Relaxed structures from a DFT study of these cases:
- P on Si's site with added H near the interface of HfO2/SiO2 on Si(001)
- P on Si's site near the interface of HfO2/SiO2 on Si(001)

They can include metastable forms and reference structures, such as a clean host or a free molecule. Learned potentials proposed many of the starting structures, and made any amorphous part.

A periodic cell (H5Hf33O130PSi121, charge +1, net moment 1 μB), relaxed in r2SCAN:
290
Lattice="10.8885 0 0 0 10.8885 0 1.0762 -0.3654 37.9438" pbc="T T T"
O 2.848 2.749 0.144
O 8.312 8.131 0.197
Si 9.461 9.281 0.238
Si 4.031 3.871 0.263
Si 1.587 1.747 0.398
Si 2.002 7.058 0.352
Si 4.101 9.402 0.396
Si 7.511 1.812 0.545
Si 7.198 6.982 0.474
Si 9.182 3.594 0.584
Si 0.24 8.16 1.519
Si 2.824 0.067 1.593
Si 5.672 2.799 1.628
Si 8.486 0.034 1.693
Si 3.029 5.478 1.701
Si 5.631 8.209 1.722
Si 0.098 2.778 1.837
Si 8.306 5.397 1.778
Si 4.268 1.398 2.951
Si 1.558 4.174 3.049
Si 9.782 6.81 2.975
Si 1.525 9.545 2.975
Si 7.033 9.588 3.023
Si 6.919 4.12 3.137
Si 4.338 6.821 3.109
Si 9.78 1.309 3.176
Si 8.402 8.181 4.35
Si 5.629 0.05 4.355
Si 8.337 2.718 4.414
Si 2.922 2.753 4.357
Si 0.209 5.504 4.418
Si 2.908 8.207 4.364
Si 0.253 -0.041 4.475
Si 5.641 5.486 4.517
Si 9.714 4.107 5.742
Si 4.279 9.574 5.73
Si 1.597 1.387 5.773
Si 6.982 1.371 5.767
Si 4.249 4.093 5.78
Si 1.562 6.862 5.758
Si 7.053 6.857 5.79
Si 9.733 9.509 5.782
Si 2.948 0.033 7.144
Si 8.362 0.006 7.109
Si 5.635 2.74 7.118
Si 11.063 2.736 7.1
Si 2.905 5.486 7.106
Si 8.387 5.461 7.146
Si 5.662 8.24 7.105
Si 0.203 8.17 7.15
Si 1.516 4.133 8.433
Si 4.284 6.862 8.434
Si 4.316 1.396 8.509
Si 9.705 1.366 8.486
Si 6.993 4.087 8.482
Si 9.734 6.82 8.523
Si 1.565 9.546 8.485
Si 7.029 9.568 8.512
Si 11.064 -0.014 9.837
Si 2.89 2.784 9.76
Si 5.662 5.52 9.783
Si 2.945 8.194 9.839
Si 5.677 0.04 9.887
Si 8.336 2.725 9.871
Si 11.087 5.451 9.865
Si 8.367 8.18 9.882
Si 4.11 4.328 11.026
Si 1.584 1.379 11.087
Si 9.707 4.075 11.197
Si 1.56 6.844 11.193
Si 6.995 6.806 11.23
Si 4.365 9.515 11.199
Si 7.107 1.278 11.326
Si 9.726 9.521 11.271
H 5.018 3.356 12.024
Si 3.012 0.079 12.41
Si 11.08 2.646 12.443
Si 8.347 5.422 12.572
Si 2.921 5.562 12.594
Si 5.691 8.166 12.641
Si 11.115 8.165 12.582
Si 8.385 -0.096 12.751
P 5.981 2.414 12.973
Si 1.565 4.025 13.706
Si 1.71 9.58 13.755
Si 9.84 1.299 13.95
Si 9.76 6.769 13.946
Si 4.344 1.213 14.028
Si 4.265 6.893 14.045
Si 7.103 4.064 14.113
Si 7.023 9.423 14.188
Si 2.689 2.535 15.078
Si 10.997 5.16 15.104
Si 0.621 0.162 15.174
Si 8.823 2.915 15.265
Si 5.827 5.71 15.327
Si 3.288 8.722 15.26
Si 5.132 10.302 15.333
Si 8.259 7.777 15.473
O 1.675 1.351 15.564
O 9.932 4.043 15.723
O 7.098 6.654 15.719
H 0.903 5.817 16.165
O 3.064 3.351 16.419
O 8.251 2.133 16.57
O 11.242 10.256 16.579
H 5.409 -0.142 16.727
O 5.089 5.408 16.738
O 2.482 8.607 16.706
O 8.898 8.053 16.959
Si 1.294 9.346 17.569
O 6.516 3.568 17.812
Si 7.879 2.716 18.046
Si 2.606 3.366 17.983
O 10.054 5.898 17.982
O 1.089 3.972 18.1
Si 5.336 4.631 18.137
Si 9.784 7.481 18.215
O 11.21 8.244 18.23
O 2.686 1.864 18.542
O 9.243 3.47 18.529
O 3.86 4.169 18.655
Si 10.522 4.494 18.678
O 1.99 10.238 18.716
O 7.399 1.542 19.015
O 5.979 5.549 19.295
Si 2.089 0.75 19.543
O 8.998 7.721 19.632
O 0.589 1.275 19.895
O 6.671 10.077 19.991
O 10.744 4.768 20.238
Si 7.536 0.548 20.277
O 9.141 0.28 20.397
Si 6.404 5.19 20.825
O 2.962 0.589 20.881
Si 10.396 1.04 21.053
O 7.846 4.527 21.083
Si 9.205 7.994 21.23
Hf 6.002 8.814 21.339
O 5.295 4.162 21.444
O 6.4 6.671 21.505
O 10.385 8.956 21.555
O 7.109 1.195 21.68
O 3.262 5.76 21.662
O 10.04 2.427 21.89
Hf 9.728 4.47 21.851
O 4.148 8.234 21.856
O 9.329 6.587 22.084
O 1.554 7.697 22.147
O 7.873 8.584 22.06
O 2.866 3.143 22.172
Si 3.898 4.371 22.201
O 11.028 0.279 22.337
Si 3.021 7.191 22.365
O 5.383 10.295 22.591
Hf 3.167 1.04 22.806
Hf 0.696 9.234 23.119
O 11.303 4.82 23.151
Hf 7.593 6.654 23.343
O 2.584 9.959 23.286
Hf 6.587 0.852 23.566
O 4.917 1.972 23.598
O 1.594 1.814 23.729
O 6.479 5.025 23.817
O 3.845 4.611 23.855
O 8.869 4.872 23.949
Hf 10.44 1.54 23.965
O 8.416 1.994 24.014
O 3.355 7.22 24.041
O 5.884 7.634 24.026
Hf 4.434 9.206 24.14
Hf 1.853 3.83 24.181
Hf 10.437 6.037 24.743
O 11.469 7.831 24.656
O 10.639 10.603 24.735
O 8.739 7.462 24.794
O 6.221 10.151 24.907
Hf 7.508 3.617 25.015
Hf 5.046 5.936 24.983
O 3.719 0.344 25.052
O 11.006 3.077 25.259
O 1.387 5.484 25.472
O 6.591 1.677 25.562
Hf 4.55 2.21 25.735
O 2.722 3.013 25.902
O 5.593 4.022 25.924
Hf 2.16 7.322 26.013
O 3.718 8.779 26.036
O 6.703 6.28 26.319
O 3.765 6.032 26.506
O 8.603 9.776 26.528
O 9.794 5.999 26.613
Hf 6.818 -0.243 26.774
O 1.455 0.781 26.848
Hf 8.3 7.594 26.791
Hf 10.521 10.426 26.792
O 7.999 3.765 26.907
O 1.28 9.124 26.867
Hf 3.018 10.48 26.907
O 9.924 1.459 27.033
Hf 0.938 2.72 27.162
O 4.692 0.889 27.354
O 6.5 8.813 27.563
Hf 6.51 4.922 27.89
O 9.974 7.949 28.023
O 1.946 6.907 28.07
O 7.268 1.135 28.202
O 10.39 3.918 28.206
O 2.242 3.793 28.32
Hf 8.876 2.5 28.38
O 4.907 3.664 28.439
Hf 3.378 5.474 28.491
O 8.022 6.179 28.547
Hf 9.955 5.859 28.754
O 5.224 6.387 28.848
O 2.769 9.726 28.865
O 10.619 10.339 28.873
Hf 0.835 8.517 28.976
Hf 5.597 1.884 29.206
O 0.922 1.871 29.346
O 7.297 3.477 29.403
Hf 5.764 8.328 29.392
O 5.406 10.484 29.657
O 3.727 1.511 29.899
O 11.069 6.942 30.115
Hf 2.353 2.972 30.201
O 9.276 1.888 30.276
O 2.906 5.116 30.379
O 7.379 8.206 30.372
Hf 3.603 10.366 30.518
Hf 10.896 0.495 30.584
O 9.533 4.674 30.739
O 4.399 8.473 30.89
O 0.921 9.368 30.884
O 5.848 2.507 31.237
Hf 7.925 3.251 31.392
O 1.94 0.866 31.604
O 1.051 3.696 31.652
Si 7.707 8.41 31.94
Si 10.573 4.513 31.956
O 3.497 3.385 32.071
O 7.067 4.933 32.074
Hf 11.16 7.873 32.132
O 9.168 7.849 32.207
O 9.877 0.097 32.276
O 2.39 7.218 32.257
O 7.456 9.958 32.312
Si 4.826 2.603 32.509
Hf 2.51 5.191 32.454
O 7.805 1.715 32.632
O 11.231 5.822 32.623
O 3.205 9.844 32.698
O 6.495 7.596 32.758
Si 8.403 0.253 32.917
O 4.255 1.123 32.89
O 4.717 5.949 32.943
Si 2.741 0.481 32.99
Hf 4.051 7.96 32.953
O 9.754 3.601 33.062
Si 6.367 5.943 33.088
O 5.436 3.321 33.843
O 11.196 8.724 33.926
O 1.917 0.784 34.312
O 2.426 5.203 34.42
O 8.256 0.072 34.544
O 7.177 5.839 34.504
Si 9.973 3.447 34.719
O 3.408 7.625 34.816
O 11.497 2.891 35.069
O 9.25 7.474 35.243
O 3.477 2.546 35.333
O 8.779 2.522 35.26
O 9.631 4.92 35.281
Si 1.945 1.965 35.431
Si 5.104 2.804 35.365
Si 2.433 6.461 35.431
Si 10.749 8.143 35.351
Si 7.802 1.251 35.548
O 6.189 1.579 35.527
Si 8.477 6.066 35.461
O 11.816 6.991 35.74
O 5.428 3.817 36.609
O 10.795 9.234 36.593
O 1.849 1.279 36.902
O 2.864 5.892 36.9
O 7.856 6.002 36.966
O 8.148 0.789 37.053
H 5.829 9.611 37.133
H 10.755 3.66 37.207
O 4.093 7.902 37.874

A periodic cell (H5Hf33O130PSi121, charge +1, net moment 1 μB), relaxed in r2SCAN:
290
Lattice="10.8885 0 0 0 10.8885 0 1.0762 -0.3654 37.9438" pbc="T T T"
O 2.873 2.721 0.145
O 8.336 8.105 0.2
Si 9.479 9.26 0.242
Si 4.053 3.848 0.266
Si 2.022 7.038 0.348
Si 1.606 1.727 0.397
Si 4.124 9.379 0.391
Si 7.534 1.788 0.537
Si 7.216 6.961 0.476
Si 9.204 3.571 0.579
Si 0.263 8.137 1.517
Si 2.845 0.042 1.587
Si 5.699 2.767 1.625
Si 8.505 0.013 1.692
Si 3.047 5.456 1.699
Si 5.65 8.188 1.723
Si 0.118 2.757 1.837
Si 8.327 5.372 1.775
Si 4.297 1.363 2.946
Si 1.581 4.15 3.049
Si 9.807 6.782 2.97
Si 1.552 9.518 2.973
Si 7.056 9.564 3.023
Si 6.95 4.085 3.135
Si 4.361 6.795 3.107
Si 9.803 1.284 3.174
Si 2.957 2.728 4.342
Si 8.425 8.152 4.34
Si 5.649 0.012 4.362
Si 8.372 2.694 4.424
Si 0.234 5.481 4.421
Si 2.93 8.179 4.367
Si 5.663 5.447 4.503
Si 0.281 10.824 4.467
Si 4.308 9.525 5.746
Si 1.643 1.359 5.752
Si 6.998 1.351 5.759
Si 4.266 4.072 5.78
Si 9.76 4.078 5.76
Si 1.586 6.836 5.766
Si 7.082 6.808 5.767
Si 9.758 9.483 5.767
Si 2.973 0.008 7.14
Si 8.382 -0.019 7.08
Si 0.268 2.719 7.098
Si 5.651 2.721 7.114
Si 8.411 5.435 7.145
Si 2.926 5.461 7.122
Si 0.222 8.149 7.147
Si 5.679 8.143 7.101
Si 9.772 1.341 8.415
Si 7.055 9.494 8.444
Si 4.335 1.377 8.506
Si 1.588 4.11 8.495
Si 7.01 4.066 8.479
Si 4.307 6.786 8.492
Si 9.762 6.79 8.52
Si 1.595 9.517 8.48
Si 5.696 -0.049 9.786
Si 11.079 -0.034 9.806
Si 8.421 2.704 9.772
Si 2.976 2.767 9.852
Si 5.677 5.429 9.876
Si 11.105 5.433 9.885
Si 2.963 8.172 9.851
Si 8.388 8.161 9.859
Si 7.25 1.129 11.044
Si 1.551 1.385 11.069
Si 9.68 4.075 11.196
Si 1.575 6.835 11.215
Si 6.993 6.831 11.22
Si 4.366 9.534 11.192
Si 9.745 9.508 11.245
Si 4.247 4.188 11.306
H 6.325 2.123 12
Si 2.975 0.106 12.378
Si 11.053 2.658 12.44
Si 8.316 5.46 12.568
Si 5.683 8.193 12.636
Si 11.121 8.175 12.59
Si 8.382 -0.092 12.68
Si 2.917 5.572 12.656
P 5.373 3.028 12.96
Si 1.485 4.068 13.726
Si 1.664 9.656 13.759
Si 9.76 1.329 13.922
Si 9.701 6.83 13.944
Si 4.182 1.345 13.994
Si 6.961 4.214 14.111
Si 4.237 6.98 14.069
Si 7.006 9.501 14.147
Si 2.541 2.566 15.124
Si 10.877 5.189 15.088
Si 0.519 0.205 15.192
Si 8.666 2.937 15.201
Si 3.274 8.843 15.243
Si 5.127 10.458 15.254
Si 5.8 5.855 15.385
Si 8.232 7.885 15.489
O 9.755 4.092 15.643
O 1.487 1.439 15.656
O 7.022 6.841 15.816
H 0.783 5.788 16.179
O 3.016 3.378 16.436
O 8.132 2.168 16.529
H 5.422 0.017 16.644
O 11.175 10.239 16.568
O 2.494 8.7 16.7
O 5.05 5.481 16.77
O 8.924 8.139 16.954
Si 1.271 9.381 17.562
O 6.433 3.586 17.83
Si 7.808 2.742 18.022
Si 2.553 3.413 17.997
O 9.996 5.932 17.978
O 1.026 3.999 18.086
Si 5.28 4.678 18.154
Si 9.778 7.523 18.211
O 11.23 8.242 18.229
O 9.181 3.499 18.479
O 2.654 1.92 18.575
O 3.795 4.238 18.666
Si 10.458 4.52 18.663
O 1.94 10.294 18.706
O 7.374 1.555 18.996
O 5.946 5.58 19.311
Si 2.05 0.791 19.553
O 8.989 7.767 19.626
O 11.438 1.313 19.906
O 6.642 10.1 19.989
O 10.685 4.776 20.223
Si 7.503 0.576 20.271
O 9.107 0.305 20.407
Si 6.379 5.21 20.835
O 2.923 0.607 20.887
Si 10.362 1.065 21.064
O 7.819 4.543 21.088
Si 9.185 8.021 21.228
Hf 5.982 8.834 21.336
O 5.271 4.177 21.448
O 6.38 6.691 21.515
O 10.367 8.977 21.561
O 7.069 1.229 21.67
O 3.241 5.779 21.664
O 10.01 2.449 21.905
Hf 9.701 4.49 21.856
O 4.13 8.252 21.863
O 9.304 6.609 22.076
O 7.852 8.609 22.058
O 2.842 3.162 22.177
Si 3.875 4.389 22.204
O 1.535 7.716 22.151
O 10.998 0.299 22.343
Si 3 7.208 22.369
O 5.364 10.312 22.59
Hf 3.145 1.056 22.81
O 11.285 4.84 23.15
Hf 0.676 9.253 23.124
Hf 7.575 6.674 23.346
O 2.564 9.976 23.29
Hf 6.566 0.872 23.56
O 4.895 1.989 23.602
O 1.572 1.829 23.732
O 6.462 5.042 23.816
O 3.825 4.63 23.857
Hf 10.419 1.556 23.974
O 8.395 2.007 24.014
O 8.851 4.891 23.95
O 3.338 7.237 24.044
O 5.868 7.651 24.034
Hf 4.418 9.222 24.14
Hf 1.833 3.846 24.181
Hf 10.422 6.053 24.745
O 11.453 7.847 24.66
O 10.624 10.616 24.738
O 8.727 7.479 24.796
O 6.208 10.167 24.902
Hf 7.49 3.632 25.015
Hf 5.031 5.951 24.984
O 3.704 0.356 25.055
O 10.988 3.096 25.262
O 1.372 5.499 25.473
O 6.572 1.692 25.561
Hf 4.534 2.222 25.739
O 2.705 3.026 25.901
O 5.577 4.035 25.923
Hf 2.146 7.336 26.013
O 3.706 8.792 26.037
O 6.694 6.288 26.319
O 3.751 6.045 26.507
O 8.591 9.786 26.529
O 9.78 6.009 26.615
Hf 6.804 -0.234 26.77
O 1.443 0.792 26.849
Hf 8.288 7.605 26.793
Hf 10.509 10.435 26.794
O 7.986 3.773 26.906
O 1.268 9.134 26.87
Hf 3.006 10.491 26.911
O 9.913 1.469 27.029
Hf 0.927 2.73 27.162
O 4.682 0.896 27.356
O 6.489 8.82 27.56
Hf 6.499 4.929 27.891
O 9.961 7.958 28.026
O 1.934 6.917 28.072
O 7.259 1.143 28.198
O 10.379 3.926 28.206
O 2.233 3.802 28.32
Hf 8.865 2.508 28.378
O 4.897 3.667 28.438
Hf 3.365 5.485 28.49
O 8.01 6.186 28.55
Hf 9.942 5.866 28.755
O 5.213 6.394 28.847
O 2.759 9.733 28.867
O 10.61 10.347 28.875
Hf 0.824 8.524 28.978
Hf 5.59 1.89 29.205
O 0.917 1.879 29.346
O 7.288 3.483 29.404
Hf 5.759 8.332 29.391
O 5.401 10.487 29.655
O 3.722 1.514 29.899
O 11.06 6.947 30.116
Hf 2.35 2.978 30.2
O 9.269 1.893 30.273
O 2.903 5.12 30.379
O 7.373 8.205 30.371
Hf 3.599 10.369 30.519
Hf 10.892 0.502 30.584
O 9.528 4.676 30.743
O 4.395 8.476 30.889
O 0.913 9.372 30.885
O 5.845 2.508 31.237
Hf 7.92 3.253 31.392
O 1.936 0.868 31.605
O 1.049 3.699 31.65
Si 7.702 8.413 31.939
Si 10.57 4.513 31.957
O 3.496 3.388 32.071
O 7.066 4.936 32.076
Hf 11.156 7.875 32.133
O 9.164 7.855 32.208
O 9.873 0.1 32.273
O 2.387 7.22 32.257
O 7.45 9.962 32.303
Si 4.824 2.603 32.509
Hf 2.507 5.193 32.453
O 7.802 1.718 32.633
O 11.227 5.823 32.624
O 3.202 9.844 32.697
O 6.493 7.599 32.761
Si 8.399 0.254 32.913
O 4.252 1.123 32.887
O 4.717 5.95 32.944
Si 2.738 0.481 32.99
Hf 4.049 7.96 32.953
O 9.757 3.597 33.063
Si 6.367 5.945 33.09
O 5.438 3.316 33.844
O 11.197 8.719 33.93
O 1.919 0.78 34.315
O 2.427 5.198 34.418
O 8.256 0.064 34.538
O 7.179 5.839 34.506
Si 9.978 3.44 34.72
O 3.408 7.62 34.817
O 11.503 2.886 35.071
O 9.254 7.467 35.246
O 3.484 2.541 35.336
O 8.787 2.511 35.26
O 9.633 4.912 35.282
Si 1.951 1.961 35.434
Si 5.111 2.796 35.366
Si 2.436 6.453 35.431
Si 10.753 8.135 35.354
Si 7.809 1.24 35.546
O 6.196 1.57 35.526
Si 8.48 6.059 35.462
O 11.82 6.981 35.742
O 5.441 3.804 36.613
O 10.804 9.223 36.597
O 1.861 1.27 36.904
O 2.872 5.878 36.896
O 8.161 0.769 37.047
O 7.863 5.99 36.969
H 5.855 9.585 37.129
H 10.78 3.642 37.205
O 4.119 7.875 37.869

A periodic cell (H5Hf33O130PSi121, charge +2), relaxed in r2SCAN:
290
Lattice="10.8885 0 0 0 10.8885 0 1.0762 -0.3654 37.9438" pbc="T T T"
O 2.848 2.755 0.172
Si 4.035 3.871 0.25
O 8.317 8.133 0.226
Si 9.465 9.282 0.223
Si 2.011 7.055 0.331
Si 1.588 1.747 0.387
Si 4.112 9.404 0.382
Si 7.519 1.815 0.525
Si 7.203 6.979 0.462
Si 9.194 3.597 0.568
Si 0.25 8.157 1.522
Si 2.834 0.067 1.592
Si 5.68 2.797 1.633
Si 8.49 0.037 1.693
Si 3.033 5.479 1.705
Si 5.636 8.209 1.724
Si 0.099 2.778 1.84
Si 8.314 5.391 1.778
Si 4.272 1.398 2.947
Si 1.564 4.171 3.041
Si 9.784 6.811 2.964
Si 1.531 9.547 2.969
Si 7.04 9.589 3.016
Si 6.926 4.12 3.137
Si 4.343 6.822 3.106
Si 9.782 1.308 3.175
Si 5.635 0.05 4.36
Si 8.345 2.717 4.426
Si 2.926 2.752 4.363
Si 0.21 5.501 4.418
Si 2.913 8.21 4.37
Si 8.409 8.181 4.352
Si 0.257 -0.044 4.476
Si 5.645 5.485 4.521
Si 9.723 4.109 5.747
Si 4.284 9.574 5.733
Si 1.599 1.382 5.771
Si 6.988 1.368 5.769
Si 4.256 4.09 5.781
Si 1.562 6.862 5.752
Si 7.061 6.857 5.787
Si 9.74 9.508 5.782
Si 2.95 0.03 7.148
Si 8.368 0.003 7.114
Si 5.639 2.737 7.125
Si 11.074 2.73 7.112
Si 2.907 5.483 7.107
Si 5.672 8.236 7.113
Si 8.393 5.461 7.15
Si 0.208 8.166 7.159
Si 1.514 4.147 8.437
Si 4.272 6.869 8.43
Si 4.314 1.396 8.511
Si 9.701 1.37 8.491
Si 6.995 4.09 8.481
Si 9.73 6.825 8.528
Si 1.562 9.551 8.49
Si 7.03 9.573 8.517
Si 11.06 -0.01 9.844
Si 2.893 2.784 9.776
Si 5.664 5.526 9.79
Si 2.946 8.199 9.848
Si 5.673 0.042 9.893
Si 8.335 2.732 9.879
Si 11.083 5.452 9.876
Si 8.366 8.185 9.889
Si 4.076 4.373 10.993
Si 1.579 1.379 11.096
Si 9.707 4.074 11.207
Si 1.573 6.834 11.193
Si 6.997 6.811 11.239
Si 4.368 9.515 11.207
Si 7.11 1.275 11.329
Si 9.732 9.516 11.278
H 5.045 3.321 12.078
Si 3.009 0.076 12.415
Si 11.077 2.644 12.455
Si 8.347 5.425 12.58
Si 2.931 5.554 12.621
Si 11.124 8.155 12.591
Si 5.694 8.17 12.652
Si 8.389 -0.101 12.755
P 5.946 2.442 12.953
Si 1.554 4.029 13.718
Si 1.705 9.584 13.761
Si 4.326 1.216 14.037
Si 9.832 1.3 13.958
Si 9.756 6.774 13.954
Si 7.093 4.077 14.121
Si 4.265 6.907 14.058
Si 7.023 9.429 14.196
Si 2.678 2.542 15.093
Si 10.987 5.166 15.117
Si 0.61 0.162 15.186
Si 8.807 2.914 15.272
Si 5.818 5.718 15.344
Si 3.284 8.736 15.271
Si 5.133 10.315 15.341
Si 8.258 7.784 15.486
O 1.667 1.35 15.562
O 9.919 4.042 15.712
O 7.098 6.657 15.711
H 0.898 5.818 16.174
O 3.058 3.358 16.426
O 8.234 2.13 16.569
O 11.235 10.249 16.58
H 5.417 -0.122 16.73
O 5.079 5.42 16.747
O 2.479 8.613 16.709
O 8.898 8.057 16.962
Si 1.289 9.346 17.582
O 6.504 3.572 17.795
Si 2.597 3.37 17.995
O 10.046 5.896 17.971
Si 7.864 2.717 18.051
O 1.078 3.973 18.093
Si 5.33 4.634 18.147
Si 9.781 7.477 18.225
O 11.21 8.236 18.228
O 2.681 1.865 18.539
O 9.233 3.471 18.516
O 3.852 4.175 18.66
Si 10.512 4.494 18.682
O 1.986 10.243 18.716
O 7.379 1.546 19.015
O 5.981 5.55 19.296
Si 2.086 0.754 19.551
O 8.991 7.717 19.632
O 0.585 1.279 19.893
O 6.666 10.075 19.985
O 10.736 4.772 20.235
Si 7.53 0.546 20.276
O 9.137 0.287 20.379
Si 6.404 5.192 20.83
O 2.963 0.589 20.88
Si 10.389 1.042 21.05
O 7.845 4.525 21.076
Si 9.202 7.996 21.232
Hf 5.999 8.817 21.342
O 5.293 4.162 21.44
O 6.401 6.674 21.503
O 10.387 8.956 21.541
O 7.109 1.192 21.68
O 3.261 5.759 21.658
O 4.146 8.234 21.849
O 10.034 2.429 21.884
Hf 9.723 4.471 21.857
O 9.326 6.589 22.083
O 1.552 7.697 22.141
O 7.872 8.589 22.06
O 2.866 3.142 22.169
Si 3.896 4.371 22.2
O 11.016 0.278 22.333
Si 3.018 7.19 22.361
O 5.376 10.298 22.59
Hf 3.168 1.04 22.81
O 11.302 4.823 23.147
Hf 0.693 9.233 23.113
Hf 7.59 6.658 23.346
O 2.579 9.959 23.282
Hf 6.585 0.852 23.567
O 4.916 1.975 23.599
O 1.589 1.814 23.724
O 6.478 5.027 23.814
O 3.843 4.612 23.853
O 8.868 4.873 23.945
Hf 10.436 1.54 23.962
O 8.413 1.996 24.011
O 3.353 7.221 24.036
O 5.881 7.637 24.022
Hf 4.43 9.206 24.138
Hf 1.851 3.83 24.177
Hf 10.436 6.038 24.741
O 11.467 7.831 24.651
O 10.637 10.603 24.731
O 8.74 7.464 24.793
O 6.217 10.151 24.905
O 3.715 0.345 25.048
Hf 7.506 3.618 25.013
Hf 5.043 5.937 24.979
O 11.003 3.079 25.254
O 1.385 5.484 25.47
O 6.589 1.677 25.562
Hf 4.548 2.213 25.734
O 2.719 3.013 25.898
O 5.591 4.023 25.922
Hf 2.157 7.323 26.007
O 3.716 8.779 26.033
O 6.702 6.28 26.315
O 3.763 6.033 26.504
O 8.601 9.775 26.525
O 9.792 5.996 26.611
Hf 6.817 -0.246 26.771
O 1.452 0.782 26.847
Hf 8.298 7.594 26.788
Hf 10.519 10.427 26.785
O 7.996 3.764 26.905
O 1.277 9.124 26.863
Hf 3.015 10.482 26.901
O 9.921 1.46 27.028
Hf 0.934 2.721 27.154
O 4.688 0.89 27.353
O 6.501 8.809 27.56
Hf 6.507 4.921 27.885
O 9.972 7.946 28.021
O 1.939 6.904 28.066
O 7.265 1.132 28.2
O 10.387 3.916 28.206
O 2.239 3.791 28.318
Hf 8.873 2.499 28.373
O 4.903 3.661 28.436
Hf 3.373 5.474 28.483
O 8.02 6.175 28.546
Hf 9.952 5.858 28.747
O 5.22 6.385 28.846
O 2.766 9.721 28.858
O 10.616 10.337 28.871
Hf 0.833 8.517 28.968
Hf 5.594 1.881 29.197
O 0.92 1.869 29.349
O 7.292 3.473 29.401
Hf 5.766 8.324 29.386
O 5.4 10.475 29.65
O 3.727 1.506 29.903
O 11.064 6.944 30.116
Hf 2.353 2.969 30.195
O 9.27 1.884 30.275
O 2.903 5.117 30.377
O 7.38 8.205 30.37
Hf 3.598 10.36 30.509
Hf 10.893 0.494 30.578
O 9.529 4.668 30.743
O 4.399 8.467 30.889
O 0.926 9.368 30.879
O 5.851 2.497 31.237
Hf 7.923 3.245 31.383
O 1.94 0.864 31.607
O 1.053 3.695 31.651
Si 7.706 8.412 31.937
Si 10.574 4.51 31.954
O 3.499 3.386 32.068
O 7.07 4.928 32.077
Hf 11.158 7.869 32.114
O 9.167 7.854 32.215
O 9.878 0.093 32.276
O 2.389 7.218 32.257
O 7.452 9.96 32.312
Hf 2.51 5.191 32.441
Si 4.827 2.601 32.502
O 7.809 1.72 32.645
O 11.229 5.82 32.623
O 3.211 9.843 32.7
O 6.496 7.595 32.757
Si 8.405 0.252 32.911
O 4.254 1.129 32.908
O 4.718 5.946 32.944
Hf 4.054 7.959 32.94
Si 2.743 0.479 32.987
O 9.762 3.597 33.068
Si 6.367 5.943 33.081
O 5.436 3.322 33.84
O 11.207 8.716 33.922
O 1.921 0.782 34.315
O 2.422 5.197 34.417
O 8.261 0.067 34.544
O 7.178 5.84 34.504
Si 9.977 3.445 34.715
O 3.414 7.624 34.818
O 11.5 2.891 35.083
O 8.79 2.519 35.276
O 9.634 4.915 35.29
O 9.257 7.471 35.256
Si 10.759 8.136 35.339
Si 1.948 1.965 35.423
O 3.482 2.544 35.353
Si 5.107 2.801 35.353
Si 8.481 6.062 35.449
Si 2.438 6.459 35.415
Si 7.807 1.249 35.536
O 6.194 1.581 35.533
O 11.826 6.993 35.758
O 5.431 3.814 36.608
O 10.796 9.232 36.588
O 1.85 1.28 36.904
O 2.874 5.886 36.892
O 7.86 6.001 36.964
O 8.143 0.782 37.051
H 5.84 9.61 37.121
H 10.782 3.682 37.205
O 4.1 7.905 37.881
